DFT results

formula  space group  method  result
HgZnSi₂P₄  I4̄, tetragonal  PET-MAD-S 1.6+D3(BJ) (machine-learned potential)  formation enthalpy -0.3 eV per atom
Y₄AgIn  P4/mmm, tetragonal  r2SCAN meta-GGA  mean atomic volume 28 Å3/atom